Calculations on interstitial H in amorphous In-Si-Zn oxide (In:Si:Zn = 3:1:2) with DD-PBE0 (remark: a learned potential made the glass; the activation energy is too high, to judge by measurements on In-Ga-Zn oxides) yield a SD across samples of the long-range migration barrier (from the deepest site), charge +1 of 0.13 eV.
With HSE06 (relaxed in HSE06), we obtain for O vacancy in amorphous Ga–Zn–O with a cation ratio Ga:Zn of 1:5 (remark: a learned potential made the glass; not checked against measurements) a SD across samples of the long-range migration barrier (from the deepest site), charge +2 of 0.12 eV.
Calculations on H interstitial in amorphous In-Ga-Zn-O (In:Ga:Zn = 3:1:2) with DD-PBE0 (remark: a learned potential made the glass; the activation energy is too high, to judge by measurements) yield a SD across samples of the long-range migration barrier (from the deepest site), charge +1 of 0.15 eV.
Calculations on H interstitial in amorphous In-Sn-Zn-O (In:Sn:Zn = 3:1:2) with HSE (remark: a learned potential made the glass; the activation energy is too high, to judge by measurements on In-Ga-Zn oxides) yield a SD across samples of the long-range migration barrier (from the deepest site), charge +1 of 0.09 eV.